When SrSeF6 (R-3m) is calculated with r2SCAN, the nearest neighbours (Se–F) is 1.94 Å and the nearest neighbours (Sr–F) is 2.68 Å. When rhombohedral AmNaS₂ (R-3m) is calculated with r2SCAN, the nearest neighbours (Am–S) is 2.80 Å and the nearest neighbours (Na–S) is 2.95 Å. We ran r2SCAN+U on triclinic MoO₁₂P₄ (P-1) and found that its nearest neighbours (P–O) is 1.45 Å and its nearest neighbours (Mo–O) is 1.98 Å. When triclinic AgBaCl₆Cu₂ (P-1) is calculated with r2SCAN+rVV10, the nearest neighbours (Cu–Cl) is 2.29 Å, the nearest neighbours (Ag–Cl) is 2.64 Å and the nearest neighbours (Ba–Cl) is 3.09 Å. We ran r2SCAN on monoclinic Mn₂PdTe₄ (C2/m) and found that its nearest neighbours (Pd–Te) is 2.72 Å and its nearest neighbours (Mn–Te) is 2.73 Å. We ran r2SCAN on Sc6P3TeS2 (C2/m) and found that its nearest neighbours (Sc–P) is 2.54 Å, its nearest neighbours (Sc–S) is 2.68 Å and its nearest neighbours (Sc–Te) is 2.86 Å. We ran r2SCAN+rVV10 on orthorhombic BNO₁₀Pb₆ (Pmmn) and found that its nearest neighbours (N–O) is 1.25 Å, its nearest neighbours (B–O) is 1.37 Å and its nearest neighbours (Pb–O) is 2.21 Å. When trigonal Cl₆LiOsTl (P-31c) is calculated with r2SCAN+rVV10, the nearest neighbours (Os–Cl) is 2.34 Å, the nearest neighbours (Li–Cl) is 2.51 Å and the nearest neighbours (Tl–Cl) is 3.10 Å.